Calculated properties

At the DFT-HSE06 level, double perovskite Sr2ScSbO6 (P2_1/c) shows a computed direct band gap of 5.72 eV.